Computed values

Calculations on WMoTe2Se2 (P3m1) (at 600 K) with r2SCAN+rVV10 yield a frequency below which heat is carried (50%) of 55 cm-1 and a frequency below which heat is carried (90%) of 102 cm-1.